Computed values

## HfZrO4 (space group Pc, monoclinic), Sc–Y defect pair (Sc_Hf–Y_Zr), polar orthorhombic phase, Hf and Zr in alternate (001) planes, charge -1, spin 1/2, about C1 symmetry, nucleus: O with 2 Hf at 2.04 to 2.24 Å and 1 Zr at 2.18 Å, 2.45 Å from the atom with the most spin
HSE results
remark: this charge is never the stable one
p-orbital spin population in the atom's PAW sphere: 0.137 electrons